DFT results

- CHC adsorbed on Ru(0001) already carrying 5.9 N adatoms per square nanometre, slab area 1.02 × 10⁻¹⁴ cm² per cell: optB88-vdW//rev-vdW-DF2 (remark: the same calculation in rev-vdW-DF2 missed its lab check on clean surfaces) E_form using CH₄ gas and H₂ gas as references 2.81 eV, change in adsorption energy relative to the clean surface (positive = weaker binding) 0.85 eV
- SrF₂(111) facet, reaction SrH* + F* → Sr vacancy + SrHF(g) at a top Sr atom (originally bonded to 7 F), periodic surface cell, 1.29 nm² in area: HSE06-D3(BJ)//r²SCAN+rVV10 (remark: not checked against measurements) energy cost of releasing the etch product from the surface into the gas phase 6.45 eV
- Si₃Ge (P-4m2) with a substitutional As concentration of 3.8×10²⁰/cm³ (3.12% of Ge lattice sites), ordered alloy, neutral dopants in a periodic supercell, undoped r2SCAN lattice parameters, without SOC: HSE06 on r²SCAN geometries (remark: this method missed its lab check; the sampled k-points may miss some valleys) electron optical mass in the jellium-doped pure host at equal carrier density 0.419 m_0, intraband plasma frequency of the pure host at equal electron doping with a homogeneous neutralizing background 1.11 eV
- S at the Σ9 (114)[1-10] symmetric tilt grain boundary in bcc Mo, interstitial, 1.19 solute atoms per nm²: r²SCAN + Landauer transport (remark: this method missed its lab check on pure metals' clean boundaries; may not be converged) added area-specific resistance vs. the undoped boundary 0.121 fΩ m², resistance-area product 1.01 fΩ m², mean electron reflectance 55.4 %, areal Landauer conductance 0.5480 ×10¹⁵ S/m²
- zinc-blende-type GaN alloyed with Zn and Si at cation fractions of 25% and 25%, respectively, relaxed lattice parameters and positions (zero stress), one Ga₂₄Zn₁₂Si₁₂N₄₈ SQS, no configurational averaging: HSE06 on r²SCAN+rVV10 geometries (remark: this method missed its lab check) theoretical band gap (counting any defect levels) 2.69 eV
- non-crystalline SiO₂ with 4.1 surface OH groups per square nanometer, reaction O-H* + RuO4 → O-RuO3(OH)* at a full inhibitor layer of 1,2,4-triazole (bound by triazole + OH* → C2H2N3* + H2O; 3.4 per nm²), less one molecule per cell,, 1.45 nm² of surface per supercell: r²SCAN+rVV10 (remark: one patch of a glass that a learned potential made; the slab has a lower form) shorter forming-or-breaking H-O distance at the TS 1.05 Å, larger reactive H-O separation at the transition state 1.47 Å, reacting Ru–O bond distance at the saddle point 2.26 Å
- the gas-phase reaction Al(CH3CH(CH2)CH3)Br2 → AlBr2 + CH3CH(CH2)CH3: r²SCAN+rVV10//PBE0-D3(BJ) (remark: not checked against measurements) ΔH_rxn at 298 K 298.7 kJ/mol
- amorphous indium gallium zinc oxide with an atomic ratio of In:Ga:Zn = 4:1:1, O atom (bonded to 2 In and 1 Ga; 3.99 Å from the defect) at an O vacancy holding one H (charge -1; as H on metal; the missing O was bonded to 2 In and 1 Ga; nearest metals In at 1.7 Å, In at 1.8 Å, In at 2.1 Å, In at 3.0 Å and In at 3.6 Å): r2SCAN meta-GGA (remark: not checked against measurements; a learned potential made the glass; it may ionize in a larger cell; metals trap two of the electrons, and in HSE06 such forms are almost never as stable as charge +1; without the cell's charged background, about 0.2 eV higher per unit of positive charge; with the core hole its sign may differ) O 1s binding energy shift in the initial-state approximation, relative to the O mean in the pristine film 0.17 eV, change in the atom's initial-state O 1s binding energy on introducing the defect 0.03 eV